crystal; space group; system; method; remark; result
arsenic monosulfide; C2/m; -; rVV10; -; density of states within about 0.4 eV of the Fermi level 0.126 states/eV per atom
LaPtAs; P63/mmc; P substituting for As, 1 in 12; HSEsol; -; density of states within about 0.4 eV of the Fermi level 0.234 states/eV per atom
Sc3C2Sb; P6_3/mmc; point defect W_Sc (3-fold site), sublattice concentration 1/18; HSEsol; doubtful: the cells may differ in a second way, such as a distortion that only some of them made, so their differences needn't come from the stated change; density of states within about 0.4 eV of the Fermi level 0.238 states/eV per atom
TlMnVCl6; P312; neutral Cl vacancy, 27-atom cell; hybrid DFT (HSE06); -; "density of states within about 0.4 eV of the Fermi level 0.184 states/eV per atom; spin polarisation near the Fermi level 100 %; net spin moment of the cell 22 μB; largest spin moment on one atom 4.591 μB"
Rh5GaS8 (rhodium gallium sulfide); F222; -; rev-vdW-DF2; -; density of states within about 0.4 eV of the Fermi level 0.548 states/eV per atom
CuAuO2 (copper gold oxide); I4_122; point defect Ni_Au, sublattice concentration 1/8; HISS; -; density of states within about 0.4 eV of the Fermi level 0.373 states/eV per atom
L12 TiIr3; Pm-3m; point defect W_Ir, 8.33% W substitution; DFT-PBEsol; -; density of states within about 0.4 eV of the Fermi level 0.683 states/eV per atom
BaPb3Cu4Te8 (barium lead copper telluride); I4mm; -; hybrid DFT (HSE06); -; density of states within about 0.4 eV of the Fermi level 0.151 states/eV per atom
intermetallic Y2RhPt5; Pbam; neutral point defect V_Pt (site 1 of 3), supercell of 32 atoms; r²SCAN+SOC; -; density of states within about 0.4 eV of the Fermi level 0.745 states/eV per atom
intermetallic Au4Ag4Sn; I4/mmm; neutral point defect V_Au, supercell of 27 atoms; WC; -; density of states within about 0.4 eV of the Fermi level 0.281 states/eV per atom
intermetallic Hf6FeSn2; P-62m; -; DFT-PBEsol; -; density of states within about 0.4 eV of the Fermi level 0.883 states/eV per atom
AgNi2VS4 (silver nickel vanadium sulfide); P-42m; point defect Sn_V, sublattice concentration 1/4; DFT-PBEsol; -; "density of states within about 0.4 eV of the Fermi level 0.777 states/eV per atom; net spin moment of the cell 0.000 μB; largest spin moment on one atom 0.000 μB"